Computed values

r2SCAN-L predicts that rhombohedral WB2 (#166) has a DOS within ~0.2 eV of EF of 0.132 states/eV per atom.
PBEsol gives a tetragonal Co2Ni(100) slab (#139) (slab thickness = 4.9 Å) a DOS within ~0.2 eV of EF of 1.065 states/eV per atom, a near-EF spin polarization of -66.24 % and a maximum site-projected spin moment of 1.859 Bohr magnetons.
HSE12 gives tetragonal Y5ScAl4 (#123) a DOS within ~0.2 eV of EF of 0.433 states/eV per atom.
PBEsol gives a rhombohedral BaRh2Zn(11-20) slab (#160) (slab thickness = 10.9 Å) a DOS within ~0.2 eV of EF of 1.077 states/eV per atom.
r2SCAN gives a tetragonal Ta4Nb5(100) slab (#139) (slab thickness = 14.7 Å) a DOS within ~0.2 eV of EF of 0.965 states/eV per atom.
HSE12s+SOC predicts that the (110) surface of PtGaGe (F-43m) (4.2 Å film) has a DOS within ~0.2 eV of EF of 0.308 states/eV per atom.
r2SCAN predicts that a (11-20)-oriented film of CaCu2Al (t ≈ 10 Å, outermost Al atoms replaced with Sn) has a DOS within ~0.2 eV of EF of 0.386 states/eV per atom.
HISS gives the (11-20) surface of YScAu2Ga2 (P-3m1) (4.4 Å film) a DOS within ~0.2 eV of EF of 0.543 states/eV per atom.